When YTOS (I4/mmm) is calculated with HSE06, the theoretical smallest direct band-gap energy E_g,dir is 1.96 eV. Experimentally, it has a band gap of 1.9 eV.

When the (100) surface plane of K2ZnTiO4 (Pca21) is calculated with r2SCAN (remark: perhaps lowered by a distortion), the E_surf is 0.69 J m⁻².

When the (121) surface of LaCrO3 (Pnma) is calculated with HSE06, as a correction to r2SCAN+rVV10, the ionisation energy calculated with HSE06 is 6.33 eV and the EA (HSE06, most stable surface) is 1.91 eV.

When the (107) surface plane of Cr2Rh3 (I4/mmm) is calculated with r2SCAN+rVV10, the workfunction is 4.52 eV.

We ran HSE06 on ditellurium pentoxide (P21) and found that its theoretical smallest direct band-gap energy E_g,dir is 3.50 eV.

We ran r2SCAN on La3VO6 (Cmc21) (remark: the magnetic order is undecided) and found that its maximum local magnetic moment is 1.40 μ_B, its saturation magnetization is 0.15 T and its energy of the lowest non-ferromagnetic order relative to the ferromagnetic state is 0.0 meV per magnetic atom.

When In7Ga24AsO48 (Cm) (start: r²SCAN) is calculated with GW (G0W0 from r2SCAN), the theoretical band-gap energy is 2.64 eV.

When Y3AgGa3 (C2/m) is calculated with r2SCAN, the calculated density is 6.11 g cm⁻³, the E_hull (compound itself excluded from the hull) is 19 meV/atom, the E_coh per atom is 4.06 eV/atom and the DOS at the Fermi level is 0.49 per eV per atom.

When MgPt3 (Pm-3m) is calculated with r2SCAN, the magnetic moment is 0.00 μB/atom.

We ran r2SCAN+rVV10 on Ca35WN12Te18 (P1) and found that its incompressibility is 50 GPa.

We ran r2SCAN+rVV10 on the (103) surface of La3Ga4Ge4 (P2/m) and found that its workfunction is 3.79 eV.

We ran r2SCAN on TlYP2Se6 (P21) and found that its mean atomic volume is 26.9 Å3/atom.

When the (10-10) surface plane of Co2AlSi2 (P-3m1) (without spin polarization) is calculated with r2SCAN, the E_surf is 1.94 J m⁻².

We ran r2SCAN on the (112) surface plane of ZrTaSi (Pnma) and found that its workfunction is 4.03 eV.

We ran RPBE on the (100) surface plane of Ho2MgGe2 (P4/mbm) and found that its E_ads(O) from RPBE is -2.72 eV, its CO adsorption energy (RPBE) is -1.16 eV and its RPBE adsorption energy difference ΔE_O − ΔE_CO is -1.57 eV.

When Mg3TeSe2 (Cc) is calculated with DD-r2SCANH with spin-orbit coupling, the theoretical band-gap energy is 3.96 eV.